Calculated properties

Calculations on vacant O site in amorphous In–Ga–Zn oxide (In:Ga:Zn = 1:1:4) with HSE06 (remark: a learned potential made the glass; not checked against measurements) yield a sample-to-sample σ of the long-range Em referenced to the deepest site, q = +2 of 0.14 eV.
Calculations on the aqueous equilibrium [Ru(H2O)6]³⁺ + NO3⁻ ⇌ [Ru(NO3)(H2O)5]²⁺ + H2O (ligand, in any protonation state: nitrate) with r2SCAN-D4/SMD//B3LYP-D4 with 12 explicit outer waters (remark: the same calculation in ωB97M-V/SMD missed its lab check; the method's mean absolute error on like measurements is 1.9 log units) yield a log₁₀ K_bind (25 °C) of 3.1.
With r2SCAN, we obtain for an extra Ru atom in amorphous fluorosilicate glass (SiOF) with 7% F (most stable site in each amorphous cell, cell-averaged) (remark: not checked against measurements; the glass is a bond-switching model; inside a band) a (3+/2+) thermodynamic transition level above the valence band edge of -1.23 eV.
Calculations on Si3H8 adsorbed on Si-terminated hexagonal MoSi2(10-11) with detailed balance with unit sticking on r2SCAN+rVV10//rev-vdW-DF2 (remark: the same calculation in rev-vdW-DF2 missed its lab check on binding energies) yield a base-10 logarithm of the desorption rate constant in s⁻¹ at 200 °C of 11.6, a base-10 logarithm of the desorption rate constant in s⁻¹ at 300 °C of 12.3 and a base-10 logarithm of the desorption rate constant in s⁻¹ at 400 °C of 12.8.
With r2SCAN, we obtain for an unsupported (110) film with a thickness of 0.57 nm, made of CuAl2 in #140 (5-layer slab, Al-terminated on both sides, outermost Al–Al interlayer spacing 1.35 Å before relaxation, ordered F adlayer on the top surface at 4.9 atoms/nm², transport along [001] at 300 K) (remark: not checked against measurements) a ballistic conductance per unit width for a Fermi level shift of -0.2 eV of 3.37 G₀/nm, a ballistic conductance per unit width for a Fermi level shift of -0.1 eV of 4.05 G₀/nm, a ballistic conductance per unit width for a Fermi level shift of +0.1 eV of 4.36 G₀/nm and a ballistic conductance per unit width for a Fermi level shift of +0.2 eV of 3.62 G₀/nm.
Calculations on an O atom (neighbours Zn at 1.94 Å (which has 4 O), Ga at 1.98 Å (4 O), In at 2.24 Å (5 O), In at 2.32 Å (6 O); 2.32 Å from the defect) at an O vacancy (charge +2; the missing O was bonded to 2 Ga and 1 Zn; nearest metals Ga at 2.1 Å, Zn at 2.4 Å, Zn at 3.1 Å, Ga at 3.2 Å and Zn at 3.5 Å) in amorphous oxide with a metal composition of In:Ga:Zn = 1:1:2 with LAK ΔSCF on r2SCAN geometries (remark: not checked against measurements; a learned potential made the glass; without the cell's charged background, about 0.2 eV higher per unit of positive charge) yield a core-electron binding energy shift ΔCEBE of O 1s from the O mean in the defect-free film of 0.85 eV.
Calculations on a C atom (in C2H6Ga; bonded to 3 H and Ga; one of 2 alike) of the adsorbed product of the step O-H* + GaMe3 → O-GaMe2* + CH4 on hydroxylated α-cristobalite SiO2(101) (single silanols, 4.9 OH/nm²) (adsorbed at a surface density of 0.61 × 10¹⁴ per cm²) with PBEsol ΔSCF on r2SCAN+rVV10 geometries (remark: its lab check passed, but had no case like this; the product may have lower forms) yield a BE(C 1s) relative to E_vac of the surface prior to adsorption (single-line experimental calibration) of 289.31 eV.
With r2SCAN ΔSCF, we obtain for In on Si's site next to interstitial Li in diamond cubic Si in Fd-3m (charge 0, atom: Li with 9 Si at 2.49 to 2.77 Å and 1 In at 2.50 Å, part of the defect) (remark: such values missed their lab check, which had only other elements; one k-point can split like atoms by about 0.3 eV) a Li 1s core-level binding energy shift relative to interstitial Li in charge state +1 of -0.47 eV, a Li 1s BE shift due to initial-state effects, relative to the Li_i defect at q = +1 of -0.48 eV and a core-hole screening contribution to the Li 1s binding-energy shift with respect to the lithium interstitial with charge +1 of 0.01 eV.
Calculations on dissociative electron attachment to gas-phase GaCl(OH2) yielding Cl⁻ and Ga(OH2) with B2GP-PLYP-D3(BJ)//ωB97X-D3(BJ) (remark: not checked against measurements) yield a minimum energy thermochemically required for the reaction at 0 K of 1.33 eV.
Calculations on the gas-phase dissociative electron attachment e⁻ + Si(nBu)F2 → Si(nBu)F + F⁻ with B2GP-PLYP-D3(BJ)//ωB97X-D3(BJ) (remark: not checked against measurements) yield a minimum energy thermochemically required for the reaction at 0 K of 1.87 eV.
With ωB97M-V//ωB97X-D3(BJ), we obtain for the gas-phase abstraction MoF5 + CH3 → MoF4 + CH3F (remark: this method missed its lab check on activation energies) an enthalpy of activation at 298 K (triplet pathway, from separated reactants) of 36.2 kJ mol⁻¹.
Calculations on gaseous NiHBr (name: bromohydridonickel) with ωB97X-D3(BJ) yield a stockholder (Hirshfeld) charge on Ni of 0.39 e, a stockholder (Hirshfeld) charge on H of -0.12 e, a stockholder (Hirshfeld) charge on Br of -0.27 e, a Hirshfeld spin population on the Ni atom of 1.81, a Hirshfeld spin population on the H atom of 0.08 and a Hirshfeld spin population on the Br atom of 0.11.
Calculations on a Zn atom (bonded to 4 O at 1.87 to 2.11 Å) in amorphous InGaZnO4 (a-InGaZnO4) (defect-free quenched configuration #8) with r2SCAN with semicore states (remark: such values missed their lab check; a learned potential made the glass; the sign means little, as η is near 1) yield a ⁶⁷Zn NQCC (C_Q) of -25.2 MHz.
With RPBE//rev-vdW-DF2, we obtain for the Al(C2H5)2* fragmentation step giving Al(C2H5)* + C2H5* on a NiAl(110) slab with an Al/Ni mixed termination (remark: this method puts whole depositions too far uphill) a ΔE_rxn (species adsorbed separately) of 0.27 eV.
Calculations on a freestanding (111)-oriented ZrO2 thin film 10 cation layers thick, cut from the ferroelectric orthorhombic Pca2_1 phase (spontaneous polarization along c, positive termination takes up 1 OH⁻ and negative termination 1 H⁺, both per 46 Å²) with r2SCAN+rVV10 (remark: not checked against measurements) yield a mean cation–anion bond length in cation layer 7 (numbered from the positively polarized face) of 2.148 Å, a mean cation–anion bond length in cation layer 8 (numbered from the positively polarized face) of 2.147 Å, a mean cation–anion bond length in cation layer 9 (numbered from the positively polarized face) of 2.147 Å and a mean cation–anion bond length in cation layer 10 (numbered from the positively polarized face) of 2.125 Å.
Calculations on the Si_Ga defect in CuAu-ordered Ga0.5Al0.5As (chemically ordered alloy) with r2SCAN yield a silicon Bader net charge at a total defect charge of +1 of 1.22 e.
Calculations on the gas-phase dissociative ionization e⁻ + Mg(thd)2 → Mg(thd) + thd⁺ (rearranged) + 2 e⁻ (thd: 2,2,6,6-tetramethyl-3,5-heptanedionato) with r2SCAN-D4//ωB97X-D3(BJ) (remark: not checked against measurements) yield a minimum energy thermochemically required for the reaction at 0 K of 11.46 eV.
With ωB97M-V/SMD//B3LYP-D4, we obtain for the intermediate in the aqueous cleavage of the Si-O bond of Si(OH)3-OH by NH2O⁻ (3 further explicit waters, etchant at 1 mol/L, associative path; at this point: adduct) a Wiberg bond index (WBI) for the Si-O bond to the departing group of 0.59, a q_IAO(central Si) of 1.85 e and a leaving O atom charge (IAO) of -0.97 e.
With transition-state theory with Eckart tunneling on PBE0-D3(BJ)//ωB97X-D3(BJ), we obtain for the gas-phase reaction Al(CH3)3 + Si(OH)3(Si(OH)3) → Al(Si(OH)3)(CH3)2 + Si(OH)3(CH3) (second reactant: a molecular model of an oxygen vacancy, which is an Si-Si bond; surface modeled: silica) (remark: not checked against measurements; the pair has a much lower bound form, so the molecule may stay on the site instead; another of the model's groups binds in the highest saddle, which may lie too low) a log10(k∞/cm³ molecule⁻¹ s⁻¹) at 100 °C of -23.7, a log10(k∞/cm³ molecule⁻¹ s⁻¹) at 200 °C of -22.1, a log10(k∞/cm³ molecule⁻¹ s⁻¹) at 300 °C of -21.1 and a log10(k∞/cm³ molecule⁻¹ s⁻¹) at 400 °C of -20.3.
Calculations on the reaction Ru(tmm)(CO)3 → C7H5O3Ru* + H* (by C-H scission; Ru(tmm)(CO)3 = tricarbonyl(trimethylenemethane)ruthenium) at a full inhibitor layer of pyridine (bound by pyridine → C5H4N* + ½ H2; 4.7 per nm²) on clean (110) surface of tungsten (10 Pa gas pressure, 1.48 nm² cell) with transition-state theory on rev-vdW-DF2//r2SCAN+rVV10 (remark: not checked against measurements; assumes that the H is carried off; from a constrained structure, not a true saddle; the inhibitors move aside, over an unknown barrier; the top may be a constrained point on the way into the layer; with estimated vibrations) yield a log10 of the site-normalized net reaction rate in s⁻¹ at 150 °C, with competing channels neglected of -29.8, a log10 of the site-normalized net reaction rate in s⁻¹ at 250 °C, with competing channels neglected of -24.7 and a log10 of the site-normalized net reaction rate in s⁻¹ at 350 °C, with competing channels neglected of -21.3.
With HSE06 on r2SCAN geometries, we obtain for a Ga atom (neighbours O at 1.81, 1.86, 1.88 and 1.93 Å; nearest metal Zn at 2.93 Å; 4.47 Å from the defect) at an O vacancy (charge +1; the missing O was bonded to 3 Ga; nearest metals Ga at 1.9 Å, Ga at 2.1 Å, Ga at 2.2 Å, Zn at 2.9 Å and Ga at 3.0 Å) in amorphous Ga-Zn oxide (Ga:Zn = 5:1) (remark: not checked against measurements; a learned potential made the glass; it may ionize in a larger cell; this method's Ga and In couplings were 30 to 70% too small in two measured radicals; the isotropic part lacks core polarization; this form is never the stable one in HSE06) a Ga-69 isotropic HFCC of 146 MHz, a ⁶⁹Ga principal hyperfine coupling (smallest in magnitude) of 142 MHz, a ⁶⁹Ga hyperfine principal value (intermediate in magnitude) of 142 MHz and a gallium-69 principal hyperfine parameter A of largest magnitude of 153 MHz.
With PBEsol, we obtain for a random distribution of silicon vacancies in NbSi2 in #180 (defect-to-lattice-site ratio 5.8:100, corresponding to 9% of the silicon positions) a typical Nb–Nb nearest-neighbor distance of 3.20 Å, a typical shortest Nb–Si distance for each Nb atom of 2.59 Å and a typical Si–Si nearest-neighbor distance of 2.55 Å.
With HSE06-D3(BJ) on r2SCAN+rVV10 geometries, we obtain for a 0°-aligned H-MoTe2 bilayer undergoing interlayer slip from AbA BcB to AbA CaC (1 GPa pressure applied perpendicular to the layers, first letter is the lowest site, anion sites in capitals) (remark: not checked against measurements) a change in the electrostatic potential offset (upper vacuum plateau minus lower) of 135.9 mV and a switchable 2D polarization (half the absolute change in out-of-plane dipole moment per unit area) of 0.602 pC/m.
Calculations on a Cl atom (bonded to Al and 2 Ru of the surface) of reacted TiCl4 (split into Cl3Ti (on Al and Ru) and Cl (on Al and Ru)) on bare RuAl(110) (coverage 1.00 per nm²) with r2SCAN+rVV10 (remark: other products may be lower) yield a d(Cl–Al_surf) of 2.41 Å, a shortest Cl(adsorbate)–Ru(surface) bond length of 2.48 Å, a maximum Cl–Ru bond distance to the substrate of 2.50 Å and a vertical distance above the highest heavy atom of the adsorbate-free surface of 1.9 Å.